First-principles data

Within PW6B95-D3(BJ)//ωB97X-D3(BJ), the gas-phase ligand exchange SiH2Cl2 + Al(CH3)3 → SiHCl2CH3 + AlH(CH3)2 (remark: not checked against measurements) is found to have an activation enthalpy at 298 K (from separated reactants, singlet path) of 52.7 kJ/mol.
Within ωB97M-V/SMD//B3LYP-D4, the aqueous cleavage of the Si-N bond of Si(OSi(OH)3)(OH)2-NHSiH3 (a cluster model of nitride with silica on it) by OH⁻ (associative pathway, 3 additional explicit waters, etchant concentration 1 mol/L) (remark: this method missed its lab check; the change with temperature is unreliable; ωB97M-V's Si-N barriers are far below those from measured etch rates) is found to have a Gibbs energy barrier at 80 °C (largest rise from the reactants or any minimum reached first) of 62.0 kJ/mol and a log10 of the Eyring rate per bond in s⁻¹ (80 °C, 1 mol/L of etchant) of 3.7.
In₂Au (Fm3̄m, cubic) (monocrystalline with (001) top facet, current flow along [110], zero surface specularity) was studied in r2SCAN + a Boltzmann size-effect model (remark: not checked against measurements; its bulk resistivity comes from a calculation that missed its lab check), where its thin-film resistivity at 295 K (5 nm thick) equals 17.4 μΩ cm, its thin-film resistivity at 295 K (10 nm thick) equals 13.0 μΩ cm and its thin-film resistivity at 295 K (20 nm thick) equals 10.4 μΩ cm.
Within LAK + Landauer transport, the asymmetric 48.9° grain boundary (1 -4 0)/(-10 -2 7) (Σ51) in L12 Al3Lu (remark: the same calculation in r2SCAN missed its lab check on pure metals' clean boundaries; a form of nearly equal energy has another resistance) is found to have a specific resistance of 1.97 fΩ m², a mean electron reflection probability (incident from the (1 -4 0) grain) of 53.3 %, a mean electron reflection probability (incident from the (-10 -2 7) grain) of 52.4 % and a Landauer conductance per area of 0.2679 ×10¹⁵ S/m².
Within ωB97M-V//ωB97X-D3(BJ), Br⁻ production by DEA to gas-phase NHBr₂ with NHBr as the neutral fragment (remark: not checked against measurements) is found to have a thermochemical threshold energy at 0 K of -1.65 eV.
rutile-type TiO₂ with 1 Si substituted for Ti per 8 formula units (film orientation: (110), biaxial strain: 0%, SG: C2/m) was studied in r2SCAN+rVV10 (remark: not checked against measurements; for one orientation of the dopants), where its share of O in the valence band edge equals 0.98, its share of Ti in the conduction band edge equals 0.92 and its share of O in the conduction band edge equals 0.07.
The reaction HfCl4 → HfCl3* + Cl* at a full inhibitor layer of acetic acid (bound by AcOH → C2H3O2* + H*; 3.2 per nm²) on bare (001) face of TiSi₂ in the C54 structure (Strukturbericht notation) (A = 1.57 nm² per cell) was studied in optB88-vdW//r2SCAN+rVV10 (remark: not checked against measurements; the slab has a lower form), where its reaction energy (from the separated reactants to the adsorbed products) equals -1.49 eV.
Within r2SCAN+rVV10, a 2 QL α-In₂Se₃ film (octahedral sides out, tetrahedral sides in) sheared from AcBbA BcCaB to AcBbA CaAbC stacking order (0.5 GPa pressure applied perpendicular to the layers, first letter is the lowest site, anion sites in capitals) (remark: not checked against measurements) is found to have a magnitude of the electrostatic potential step across a lone α-In2Se3 layer on this lattice of 1.364 V, a 2D elastic constant C11 of one layer of 75.8 N/m and a 2D elastic constant C12 of one layer of 30.2 N/m.